Simulation summary

According to r2SCAN, Zr₃AlC [#221] has a theoretical electronic band gap of 0.0 eV.

According to LDA, NiGa2Se4 [I-4] has an average volume per atom of 22 Å³ per atom.

At the SevenNet-l3i5 (machine-learned potential) level, In₄AlN₅ [#44] (+2.4% axial strain in the [010] direction) shows an E_strained − E_unstrained of 3.841 meV/atom and a uniaxial stress (tension positive) of 3.421 GPa.

According to PBEsol, Ga5PSb4 [Imm2] (remark: without LO-TO splitting) has a highest-frequency Γ mode without LO–TO splitting of 339 cm⁻¹.

According to rSCAN, GaAlB₂P₄ [#38] (remark: doubtful) has an effective mass of electrons of 0.45 mₑ.

At the HSE06 level, CdZnS2 [Pmn21] shows a ΔH_f of -0.9 eV per atom.

According to rSCAN, Nb₃Pd [#223] has a theoretical electronic band gap of 0.0 eV.

At the HSE06 level, Cd₃ZnSe₄ [#115] shows a theoretical electronic band gap of 1.6 eV.